DFT results

H interstitial in low-density amorphous InGaZnO₄ (5.53 g/cm³), O-In1Zn2 sites, averaged | r2SCAN (remark: a learned potential made the glass; not checked against measurements) | site energy relative to the O-site mean in charge state +1 -0.51 eV
the bcc Mo(110) / 3 atomic planes of O-terminated monoclinic MoO2(010) / bcc Mo(110) junction, listed from the bottom up, matched at 12:3:12 surface cells, strained by up to 2.8%, each crystal's close-packed rows turned from the last one's by 12° then 12° | r2SCAN (remark: an idealized interface; a layer is distorted or partly rebuilt; a lower structure may exist) | electrons lost per unit area by the lower Mo (Bader analysis, negative if gained) 6.0 e/nm² | MoO₂ net Bader charge per unit interface area -11.9 e/nm² | areal Bader charge density of the top Mo 6.0 e/nm²